Calculated properties

With r2SCAN+rVV10, we obtain for the reaction PH2C(CH3)3(g) → PH2* + C(CH3)3* (dissociative adsorption) at two neighbouring rebonded atoms at a step's foot (bare Si and bare Si) on otherwise H-passivated Si(001)-2×1 surface with rebonded SB steps (4.73 nm² surface cell) a new P-Si bond length in the product of 2.29 Å and a new C-Si bond length in the product of 1.93 Å. With r2SCAN+rVV10, we obtain for the reaction N-H* + SiBr4 → N-SiBr3* + HBr (first ligand exchange) on (0001) surface of β-Si3N4 covered with NH2 (6.0 nm⁻²) and NH (6.0 nm⁻²) (1.50 nm² supercell) (remark: not checked against measurements; includes a rearrangement after desorption) an energy of desorption of the volatile reaction product of -0.08 eV.